compound	case	theory	remark	result
Br in place of one Rh atom 1.2 Å below the Rh(110) surface	Br relaxes off the site	rev-vdW-DF2	this method missed its lab check on pure metals	E_f(Br_Rh) vs. HBr(g) − 0.5 H2(g) and solid Rh -0.66 eV; segregation energy ΔE_seg referenced to a like site 5.2 Å beneath the surface (negative values favour this site) -3.66 eV
single Al_Si defect 4.4 Å beneath the Si-terminated t-MoSi2(112) surface	-	rev-vdW-DF2	this method missed its lab check on pure metals	formation energy of substitutional Al on the Si site (referenced to the elemental solids) 0.17 eV
Br-substituted C54-TiSi2(111) (Si-terminated, one Si → Br, site depth 3.1 Å)	axis convention a < b < c	r2SCAN+rVV10 on rescaled rev-vdW-DF2 geometries	the same calculation in rev-vdW-DF2 missed its lab check on pure metals; the clean surface is partly reconstructed	E_f(Br_Si) vs. HBr(g) − 0.5 H2(g) and solid Si 2.34 eV; segregation energy ΔE_seg referenced to a like site 4.4 Å beneath the surface (negative values favour this site) -0.01 eV
substitutional As at a lattice site 4.0 Å below the stepped Mo(321) surface	-	RPBE on rescaled rev-vdW-DF2 geometries	the same calculation in rev-vdW-DF2 missed its lab check on pure metals	substitution energy of As for Mo (As referenced to gas-phase AsH3 minus 3/2 H2, Mo to solid Mo) 0.19 eV
Cu in place of one Si atom 5.0 Å below the Ni/Si-terminated NiSi(010) surface	axes b < a < c	RPBE on rescaled rev-vdW-DF2 geometries	the same calculation in rev-vdW-DF2 missed its lab check on pure metals	formation energy of substitutional Cu on the Si site (referenced to the elemental solids) 1.18 eV
substitutional Ta at a site 4.2 Å below the Ru(0001) surface	-	r2SCAN+rVV10 on rescaled rev-vdW-DF2 geometries	the same calculation in rev-vdW-DF2 missed its lab check on pure metals	formation energy of substitutional Ta on the Ru site (referenced to the elemental solids) -0.68 eV